Compound; Space group; Method; Computed minimum direct band gap [eV]
KHCO2; Cmcm; HSE06; 6.12